Simulation summary

Compound; Space group; System; Method; Remark; Result
MnP-type MoAs(101); Pnma, orthorhombic; -; RPBE; -; "RPBE-calculated oxygen adsorption energy ΔE_O* -0.36 eV; RPBE-calculated nitrogen adsorption energy ΔE_N* -0.12 eV; RPBE adsorption energy difference E_ads(N) − E_ads(O) 0.24 eV"
Ba2Pd3PtTl2In2; Pm; (100) surface; RPBE; -; "RPBE-calculated oxygen adsorption energy ΔE_O* -0.69 eV; *CO adsorption energy ΔE from RPBE -0.99 eV; ΔE_O* − ΔE_CO* from RPBE 0.30 eV"
orthorhombic Nb₃Rh₂B₄(010); Immm, orthorhombic; -; RPBE; -; "RPBE-calculated oxygen adsorption energy ΔE_O* 0.08 eV; *CO adsorption energy ΔE from RPBE -1.49 eV; ΔE_O* − ΔE_CO* from RPBE 1.57 eV"
FeNi2; P2/m; (001) surface, slab: large; RPBE; -; RPBE-calculated oxygen adsorption energy ΔE_O* 0.33 eV
rhombohedral Mg₃Co₆IrZnP₆(0001); R-3m, rhombohedral; -; RPBE; -; "RPBE-calculated oxygen adsorption energy ΔE_O* 0.11 eV; *CO adsorption energy ΔE from RPBE -1.49 eV; ΔE_O* − ΔE_CO* from RPBE 1.59 eV"
rhombohedral Au₂InAl₃(0001); R-3m, rhombohedral; slab: large; RPBE; -; RPBE-calculated oxygen adsorption energy ΔE_O* 0.69 eV
orthorhombic Cu₃OCl₂(010); Imm2, orthorhombic; slab: large; RPBE; relaxed again to a volume 12% larger than its try's; "RPBE-calculated oxygen adsorption energy ΔE_O* 2.38 eV; *OOH adsorption energy ΔE from RPBE 4.36 eV; ΔE_O* − ΔE_OOH* from RPBE -1.97 eV"
full-Heusler Co₂MnSn(110); -; slab: large; RPBE; -; RPBE-calculated oxygen adsorption energy ΔE_O* -0.44 eV
V3Ni10Si; C2/m; (001) surface; RPBE; -; "RPBE-calculated oxygen adsorption energy ΔE_O* 0.11 eV; *CO adsorption energy ΔE from RPBE -1.09 eV; ΔE_O* − ΔE_CO* from RPBE 1.20 eV"
TiSiSb; P4/nmm; (001) surface, slab: large; RPBE; -; RPBE-calculated oxygen adsorption energy ΔE_O* 0.09 eV
tetragonal PrNi₂Sb₂(112); P4/nmm, tetragonal; -; RPBE; -; "RPBE-calculated oxygen adsorption energy ΔE_O* -0.25 eV; *CO adsorption energy ΔE from RPBE -1.45 eV; ΔE_O* − ΔE_CO* from RPBE 1.19 eV"
monoclinic Mn₂Co₅Ir₁₃(001); Cm, monoclinic; -; RPBE; -; "RPBE-calculated oxygen adsorption energy ΔE_O* 0.70 eV; RPBE-calculated nitrogen adsorption energy ΔE_N* -0.13 eV; RPBE adsorption energy difference E_ads(N) − E_ads(O) -0.83 eV"